Calculated properties

Within r2SCAN with HSE06 band edges, N on O's site in Li8PbO6 [R-3] (in the growth that favours it most) is found to have a formation energy (E<sub>F</sub> = E<sub>g</sub>/2) of 4.81 eV.